Crystal  Functional  Remark  Result
a single Cu adatom on two layers of pseudomorphic Pt on Ru(0001)  transition-state theory on r2SCAN+rVV10  not checked against measurements; the added element's arrangement is assumed  rate per path of hopping in the easiest direction (25 °C) 4e+09 s⁻¹; rate per path of hopping in the easiest direction (100 °C) 1.5e+10 s⁻¹; rate per path of hopping in the easiest direction (250 °C) 6.3e+10 s⁻¹
CH2OH* dissociation to CHOH* + H* on the NiSi(111) surface exposing both Ni and Si  rev-vdW-DF2  not checked against measurements  reaction energy (each species adsorbed separately) 0.07 eV